crystal	space group	method	Voigt–Reuss–Hill shear modulus [GPa]	modulus of elasticity (Hill average) [GPa]	Poisson's ratio (Voigt–Reuss–Hill average)	isotropic aggregate VP [km/s]	speed of sound (shear waves, polycrystal) [km/s]	θD from the mean sound velocity [K]
PdCuS2	Pmna	PET-OMAD-S (machine-learned potential)	13.23	37.75	0.427	4.356	1.554	201.6
ScGaAl2N4	Cmmm, No. 65	PET-OMat-S (machine-learned potential)	138.5	345.6	0.248	9.231	5.346	830.5